Calculated properties

crystal & theory & VBO (first layer relative to the second layer) [eV] & theoretical E$_{g}$(first layer) [eV] & theoretical E$_{g}$(second layer) [eV] \\
\hline
interface of GaAs with ZnS$_{0.625}$Se$_{0.25}$Te$_{0.125}$, (110) orientation, at the in-plane lattice constant of GaAs & HSE06 with spin–orbit coupling & 0.849 & 1.304 & 2.192 \\
interface of KNbO$_{3}$ with BiInO$_{3}$, (001) orientation, at the in-plane lattice constant of KNbO$_{3}$ & a dielectric-dependent hybrid with spin–orbit coupling & -0.685 & 2.889 & 3.567 \\